intermetallic Ba3AuAg3(100) (space group C2/m), 11.2 Å thin film | DFT-PBEsol | density of states within about 0.2 eV of the Fermi energy 0.619 states/eV per atom
intermetallic Zr3Au(110) (space group P4/mmm), 11.3 Å thin film | MS-B86bl | density of states within about 0.2 eV of the Fermi energy 1.166 states/eV per atom
TiBi2, (101) film, about 9 Å thick | DFT-PBEsol | density of states within about 0.2 eV of the Fermi energy 0.785 states/eV per atom
intermetallic Mg2AuAg, (110)-cut slab, about 9 Å thick, with palladium in place of the outermost silver | hybrid DFT (HSE06) (remark: doubtful) | density of states within about 0.2 eV of the Fermi energy 0.332 states/eV per atom
SrMgAg5 (space group I-4m2), (100) surface, 7.2 Å film | hybrid DFT (HSE06) (remark: doubtful) | density of states within about 0.2 eV of the Fermi energy 0.301 states/eV per atom
Ca3Pd2Au (space group P4/mmm), (110) surface, 9.9 Å film | SCAN+rVV10 (remark: doubtful) | density of states within about 0.2 eV of the Fermi energy 0.309 states/eV per atom
LaScRhSi2 (space group I-4m2), (100) surface, 8.3 Å film | DFT (r2SCAN) | density of states within about 0.2 eV of the Fermi energy 0.681 states/eV per atom
intermetallic SrAg2Bi2(100) (space group P4/nmm), 7.1 Å thin film | DFT (r2SCAN) | density of states within about 0.2 eV of the Fermi energy 0.432 states/eV per atom
CaScNi2Al4 (space group Amm2), (010) surface, 10.0 Å film | HISS | density of states within about 0.2 eV of the Fermi energy 0.408 states/eV per atom
intermetallic Co4PdNi(11-20) (space group P-6m2), 3.8 Å thin film | WC | density of states within about 0.2 eV of the Fermi energy 1.324 states/eV per atom | spin polarisation near the Fermi level -73.67 % | largest local spin magnetic moment μ_spin 1.988 μ_B
tricopper silicide (Cu3Si) (space group Pm-3m), (111) surface plane, 4.2 Å thin film | DFT (r2SCAN) | density of states within about 0.2 eV of the Fermi energy 0.436 states/eV per atom
W2Ga2Al7, (010) film, about 12 Å thick (on the ordered crystal's own axes), with In for the outermost Ga | LDA (VWN) | density of states within about 0.2 eV of the Fermi energy 0.473 states/eV per atom